[r2SCAN] BaNaSb (P6_3/mmc): E_f = -1.03 eV per atom
[r²SCAN+rVV10] CsI4Mo (C2/m): E_f = -0.81 eV per atom
[r2SCAN] AlNaS4Zn2 (I-4): E_f = -1.13 eV per atom
[r2SCAN] O8PaTh3 (Pm-3m): E_f = -4.09 eV per atom
[r2SCAN] AgSe2Tm (P2_12_12_1): E_f = -1.41 eV per atom
[r2SCAN] O4TlVZn (R3): E_f = -1.99 eV per atom
[r2SCAN] NaNi5O6 (C2/m): E_f = -1.22 eV per atom
[r2SCAN] Ni2SiTh (Cmcm): E_f = -0.63 eV per atom
[r²SCAN+rVV10] Pt2SnTe2 (P63/mmc): E_f = -0.47 eV per atom
[r²SCAN+U] Ce3Cs5F18Na4 (P1): E_f = -3.53 eV per atom
[r2SCAN] B2CrMn3 (Fmm2): E_f = -0.24 eV per atom
[r²SCAN+rVV10] Ba2BrF3 (P-3m1): E_f = -3.82 eV per atom
[r2SCAN] ZnB2O4 (I-42d): E_f = -2.31 eV per atom
[r²SCAN+U] AsCs2FeO5 (C2/m): E_f = -1.78 eV per atom
[PBE] FeO2Rb (I-42d): E_f = -1.50 eV per atom
[HSE06] Lu6O11Sr2 (C2/m): E_f = -3.46 eV per atom
[r2SCAN] Ir3LiSr2 (R-3m), no spin: E_f = -0.27 eV per atom
[r²SCAN+rVV10] Ag2O7SrTa2 (I4/mmm): E_f = -2.48 eV per atom
[r2SCAN] C4N3Na (P6_3/mmc), no spin: E_f = 0.02 eV per atom
[r²SCAN+rVV10] CuAuI4 (C2/c): E_f = -0.10 eV per atom
[r2SCAN] Ba2Fe3O8Y (P4/mmm): E_f = -2.54 eV per atom
[r2SCAN] CeOF (P4/nmm): E_f = -4.08 eV per atom
[r2SCAN] Co5IrTa2 (P4/mmm): E_f = -0.19 eV per atom
[r²SCAN+rVV10] AlLuSe3 (Pnma): E_f = -1.53 eV per atom